formula	space group	system	theory	remark	result
SrMg₁₁Ni intermetallic	P-1	neutral interstitial Ni, 26-atom cell, from the pure elements	LDA	doubtful: it includes the strain energy of another functional's geometry	formation energy -0.18 eV
Co₃CuAl₄ intermetallic	P4/mmm	(110) face, 6.0 Å film	BEEF-vdW	-	work function 4.94 eV
zinc-blende MgSe	F-43m	Sb substituting for Mg, 1 in 27	r2SCAN	-	lattice constant a 5.974 Å; mean distance from the doped site to its 4 nearest neighbours 2.849 Å; change in volume per atom 1.336 %
Co3Pt2NiSi3	P3m1	(11-20) surface, 3.8 Å film	r2SCAN	doubtful	work function 4.97 eV
YScSe2	R3m	(11-20) surface, 3.8 Å film	BEEF-vdW	doubtful: it includes the strain energy of another functional's geometry	surface energy 0.77 J/m2
Sc₃Ir₂Co intermetallic	P-3m1	-	HSEsol	-	density of states within about 0.4 eV of the Fermi level 0.277 states/eV per atom; largest spin moment on one atom 1.586 μB
BaMg6Au4	P-6m2	-	HSE06	doubtful: it includes the strain energy of another functional's geometry	formation energy -0.54 eV/atom
Ta8W	I4/mmm	-	r2SCAN+D3(BJ)-ATM	-	density of states within about 0.4 eV of the Fermi level 1.151 states/eV per atom
zirconium gallium carbide (Zr₂GaC)	R3m	substitutional Ge impurity at the Ga site, 1 in 7	r2SCAN+SOC	-	substitution energy -0.41 eV
SnPb₂SeTe₂	P3m1	-	SCAN	doubtful	electron effective mass 0.13 m_e
CsNa₂Bi intermetallic	P-3m1	(10-10) face, 9.7 Å film	r2SCAN+SOC	-	ionization potential 1.81 eV
strontium lanthanum indium nitride (SrLa₂InN)	P4/mmm	neutral N monovacancy, 30-atom cell, from the pure elements	SevenNet-0 (machine-learned potential)	-	formation energy 2.80 eV
Fe2PdNi	I4/mmm	Mn substituting for Fe, 1 in 16	r2SCAN	-	density of states within about 0.4 eV of the Fermi level 0.578 states/eV per atom; spin polarisation near the Fermi level -55.42 %; net spin moment of the cell 56.42 μB; largest spin moment on one atom 3.719 μB
Ag₁₁AuSn₄ intermetallic	Pmmm	middle pair	HSE03	doubtful: it includes the strain energy of another functional's geometry	interaction energy of the pair (negative for attraction) -0.020 eV
Au₅Ag₂Cu intermetallic	C2/m	-	BEEF-vdW	-	density of states within about 0.4 eV of the Fermi level 0.283 states/eV per atom
Sc5Pd4Al	P4/mmm	(101) surface, 9.7 Å film	v2-sregTM	-	density of states within about 0.2 eV of the Fermi level 0.785 states/eV per atom
cobalt distannide (CoSn₂)	I4/mcm	(101) face, 10.2 Å film	PBEsol	-	mean distance to the nearest neighbour 2.601 Å; distance between the film's outermost nuclei 8.883 Å; shortest distance between two atoms 2.522 Å
AsOF	Cc	-	r2SCAN+rVV10	-	lattice constant a 4.549 Å; lattice constant b 9.198 Å; lattice constant c 4.555 Å
tungsten molybdenum chromium nitride (WMo₂CrN₄)	P-6m2	substitutional O impurity at the N site (next to 3 Mo and 3 W), 1 in 16	r2SCAN	-	lattice constant a 2.806 Å; lattice constant c 11.27 Å; mean distance from the doped site to its 6 nearest neighbours 2.238 Å; change in volume per atom 0.538 %
rubidium copper zirconium sulfide (Rb₂Cu₂ZrS₄)	C2/m	(010) face, 5.7 Å film	LDA	-	electron affinity 2.72 eV
NiCuSbS₃	P2₁2₁2₁	(001) face, 12.1 Å film	r2SCAN+rVV10	-	surface energy 0.51 J/m2
Ga₂AsSb	Pmn2₁	(100) face, 10.4 Å film	HSE06	-	ionization potential 5.09 eV
Zr₂Hf₂CN	C2	-	r2SCAN	-	density of states within about 0.4 eV of the Fermi level 0.443 states/eV per atom; energy of mixing from Zr4CN and Hf4CN in the I-4m2 structure 3.599 meV/atom
ZrCu₃ intermetallic	P6₃/mmc	(0001) face, 8.4 Å film	PBEsol	-	work function 4.33 eV
ZrTi5NbN7	Cm	P substituting for N (site 1 of 7), 1 in 21	r2SCAN	-	lattice constant a 10.23 Å; lattice constant b 3.081 Å; lattice constant c 9.231 Å; mean distance from the doped site to its 6 nearest neighbours 2.328 Å; change in volume per atom 2.741 %
nickel disilicide (NiSi₂)	Fm-3m	substitutional Ta impurity at the Ni site, 1 in 8	PBEsol	-	substitution energy 3.01 eV
hexagonal holmium sesquioxide	-	-	HSE06	not the ground state	magnetic moment 1.60 μB/atom
Mg4Pt3	R-3m	(0001) surface, 21.2 Å film	WC	doubtful	density of states within about 0.2 eV of the Fermi level 0.341 states/eV per atom
Zn₆CdSe₃Te₄	R3m	neutral Te monovacancy (site 4 of 4), 42-atom cell, from the pure elements	PBEsol+D3(BJ)	doubtful: it includes the strain energy of another functional's geometry	formation energy 3.59 eV
Sc₃AuGa₂ intermetallic	P4/mmm	-	r2SCAN	-	lattice constant a 3.378 Å; lattice constant c 9.986 Å; density 6.868 g/cm³; mean distance to the nearest neighbour 2.907 Å; shortest distance between two atoms 2.899 Å
barium ruthenium platinum oxide (BaRuPtO₆)	P312	-	PBEsol+DMFT	-	largest lasting moment of a d shell in the paramagnet 1.605 μB; largest instantaneous moment of a d shell 2.185 μB
Nb₂Sn intermetallic	I4/mmm	(001) face, 13.6 Å film	r2SCAN	-	surface energy 3.26 J/m2